First-principles data

step SiH₂I₂* → SiH₂I* + I* on I-precovered NiSi(111) (Ni/Si termination, 5.2 I nm⁻²), supercell area of 1.16 nm² by harmonic transition-state theory on rev-vdW-DF2 (remark: this method missed its lab check on clean surfaces' barriers; the surface itself rearranges) -> log10 of the probability of reaction per impinging gas molecule at 300 °C, provided the layer does not block it -14.5
dissociation of adsorbed SiH₃Cl into SiH₂Cl* and H* on Si-terminated NiSi₂(111) bearing 5.2 CH₂CHCH₂ per nm², supercell area of 1.15 nm² by harmonic transition-state theory on rev-vdW-DF2 (remark: this method missed its lab check on clean surfaces' barriers; the layer has a lower arrangement that the search missed; the surface itself rearranges; the layer rearranges into a higher form than its reference, and a lower one may exist; the search may have missed a lower arrangement of the layer) -> log10 of the probability of reaction per impinging gas molecule at 300 °C, provided the layer does not block it -13.0
excess Rh atom in non-crystalline SrTiO₃, q = +1 e, averaged over the simulation cells by DFT-r2SCAN (remark: a learned potential made the glass) -> Bader charge of Rh at the transition state of migration 0.50 e, M_tot (migration transition state) 0.0 Bohr magnetons, nearest-neighbor distance of Rh at the transition state of migration 1.98 Å, strain energy of the glass at the transition state of migration 1.85 eV
O vacancy near the interface in HfO₂/SiO₂/Si(110), Si(110)/a-SiO₂ interface 1, upper Si face, 1.9 Å inside the SiO₂, site with 2 nearest-neighbor Si by TASK (remark: one site in one model; shallow levels aren't counted) -> thermodynamically stable charge state across the entire band gap of Si 0.00 e
reaction H2* → 2 H* on Ru/Si-terminated CsCl-type RuSi(110) precovered with 8.2 Cl per nm², supercell area of 0.97 nm² by RPBE//rev-vdW-DF2 (remark: the surface itself rearranges; the layer rearranges into a lower form than its reference; the layer has a lower arrangement that the search missed; the search may have missed a lower arrangement of the layer) -> activation energy of the reverse reaction from the separately adsorbed products 0.36 eV
TS of the protolysis GeCl₂(OH)₂(g) + H₂O(g) → GeCl(OH)₃(g) + HCl(g), along the singlet reaction coordinate by ωB97X-D3(BJ) -> imaginary frequency ν‡ (absolute value) 116 cm^-1, sum of Hirshfeld atomic charges Σq over the fragment from reactant 1 -0.22 e
amorphous In-Ga-Zn-O (In:Ga:Zn = 10:1:1), In atom (bonded to 5 O at 2.09 to 2.26 Å), pristine, quenched model 7 by HSE06 on r²SCAN geometries (remark: such values missed their lab check, which had only other elements; a learned potential made the glass) -> nuclear quadrupole interaction constant C_Q(¹¹⁵In) 210 MHz
hydroxylated m-ZrO₂(001) with 7.5 bridging OH/nm², band of the antisymmetric Zr-O stretch of OH bonded to two Zr (2 modes per cell) at the reacting site after the step O-H* + MoO2Cl2 → O-MoO2Cl* + HCl, 1.1 nm² surface cell by r²SCAN+rVV10 (remark: such values missed their lab check in r2SCAN+rVV10; the product may have lower forms; less sure, as it couples to atoms that were held) -> intensity-weighted mean harmonic frequency 519 cm^-1, harmonic wavenumber with deuterium substituted for hydrogen 504 cm^-1
beta-Si₃N₄ (P6₃/m), oxygen in an interstitial position next to oxygen in an interstitial position, μ_tot(q = 0) = 0 μB, μ_tot(q = -1) = 1 μB, q = 0 in a metastable atomic configuration by DFT-HSE06 (remark: such energies were too low in their lab check) -> vertical PL energy, conduction band electron captured by the defect at q = 0 3.00 eV, vertical optical ionization energy, electron to the conduction band, initial charge state -1 5.35 eV, vertical luminescence energy for valence-band hole capture, initial defect charge -1 0.42 eV, vertical valence-band-to-defect transition energy, initial charge 0 2.76 eV
OH-terminated m-HfO₂(1̄11) (terminal OH: 2.3 nm⁻², bridging OH: 2.3 nm⁻²), Cl atom (in Cl5W; bonded to W; Cl-W 2.32 Å; one of 2 alike) of reacted WCl6 (split into Cl5W (on Hf and O) and Cl (on Hf)), θ = 0.76 nm⁻² by r²SCAN ΔSCF on r²SCAN+rVV10 geometries (remark: its lab check passed, but had no case like this; other products may be lower; less sure, as electrons probably drifted into a level that the hole pulls down) -> Cl 2p3/2 core-level binding energy (CLBE, from the surface's pre-adsorption vacuum level, aligned to one measured peak) 203.78 eV
zero-bias MIM junction of FE Hf₀.₅Zr₀.₅O₂(001) (Pca2_1) with W(110) on both sides, t = 8 cation layers, ordered alloy, bcc W strained to film, monodomain, abrupt interfaces, P = 0 for cubic fluorite, +1/6 O per outermost cation at top interface, P up (toward top) by RPBE on r²SCAN+rVV10 geometries (remark: not checked against measurements) -> internal electric field along the film normal (positive along the polarization) 2.4 MV/cm
rearranged form of fluorinated wurtzite ZnO(10-10), with F, recoil ejection of O from the surface, 7.915 eV O recoil perpendicular to and away from the surface, site 1.75 Å below the outermost atom, 4 O–Zn surface bonds, cell area 1.34 nm², 0 K, one run by r²SCAN molecular dynamics -> ΔE_pot at 73.95 fs 6.93 eV, ΔE_pot at 94.95 fs 6.96 eV
hydroxylated hexagonal La2O3(0001), with 10.0 OH per nm², O atom (in C4H13HfN2O; bonded to H and Hf; accepting an H bond from O) of the adsorbed product of the step O-Hf(NMe2)3* + H2O → O-Hf(NMe2)2(OH)* + HNMe2 (earlier: Hf(NMe2)4 binds at O-H and loses NMe2 as HNMe2), coverage 0.83 per nm² by PBEsol ΔSCF on r²SCAN+rVV10 geometries (remark: its lab check passed, but had no case like this; one of several forms of this termination; the surface is metastable, as it has a lower form; the substrate's O line converged slowly; the product may have lower forms; a little less sure, as it converged slowly) -> O 1s BE shift from the substrate signal 2.06 eV
bare (110)-oriented RuAl surface, ordered monolayer of the phosphonic acid C18H39O3P (R-PO(OH)2 → RPO3H* + ½ H2, R = octadecyl), molecules packed at 3.19 per nm², 2 to a cell by rev-vdW-DF2 (remark: r2SCAN+rVV10's magnetism here may be an artefact) -> number of gauche defects in the tails 0 per cell, average number of bonds to the surface 3 per molecule, mean bonding distance between oxygen in the molecule and aluminum in the surface 1.95 Å, mean bonding distance between oxygen in the molecule and ruthenium in the surface 2.43 Å
interstitial O near the a-Al₂O₃/a-SiO₂ interface, on the amorphous Al₂O₃ side of interface 2 at 0.5 Å, 1 O + 1 Si neighbours in the +1 state and 1 Al + 1 Si in the -2 state by TASK (remark: one site in one model; shallow levels aren't counted; the defect moves or rebonds away from this site) -> stable charge state at the VBM of amorphous Al₂O₃ 0.00 e, stable charge state at the CBM of amorphous Al₂O₃ -2 e
aqueous-phase scission of the silicon–oxygen bond in SiF₃-OSiH₃ (a molecular model for SiO₂) by HF, microsolvated by 6 extra waters, 1 mol/L etchant, associative route by PBE0-D3(BJ)/SMD//B3LYP-D4 (remark: this method missed its lab check) -> G_rel of the product complex (25 °C, reference: infinitely separated reactants) 3.0 kJ/mol